interstitial O at the Σ7 (21-30) twin boundary in WC-type TaN, one impurity atom per 0.90 nm² | RPBE (remark: not checked against measurements) | ΔE_seg for the preferred segregation site, vs an interstitial site in bulk TaN (<0 = bound): -3.63 eV